Simulation summary

Within DFT-r2SCAN, MnPdO₄ in C2/m, no. 12 (remark: not the ground state) is found to have a net magnetization of 0.50 Bohr magnetons per atom.
Within r2SCAN+rVV10, Ga_Au in RhNiAuIn in F4̄3m, no. 216 (on 1 of 8 sublattice sites) is found to have a substitution energy E_sub of -1.46 eV.
Sr2IrNiO6 in I4/m was studied in DFT-PBEsol, where its D(E) averaged from about 0.2 eV below to about 0.2 eV above EF equals 0.406 states/eV per atom, its DOS spin polarization near EF equals 21.04 % and its largest atomic spin magnetic moment equals 1.671 Bohr magnetons.
Within DFT-HSE06, a (010) slab of PbSnSSe in Cm, no. 8 (6.3 Å slab) is found to have an electron affinity χ of 3.76 eV.